First-principles data

When RuAuAl2 intermetallic [No. 123] is calculated with RPA on RPBE's orbitals, for r²SCAN's lowest face, the surface energy in the random phase approximation is 1.58 J m⁻².

We ran RPA on RPBE's orbitals, for r²SCAN's lowest face on TaNiPt intermetallic [No. 107] and found that its surface energy in the random phase approximation is 2.29 J m⁻².

When CoGaSn intermetallic [No. 166] is calculated with RPA on RPBE's orbitals, for r²SCAN's lowest face, the surface energy in the random phase approximation is 1.03 J m⁻².

We ran RPA on RPBE's orbitals, for r²SCAN's lowest face on CoAl3 intermetallic [No. 12] and found that its surface energy in the random phase approximation is 1.68 J m⁻².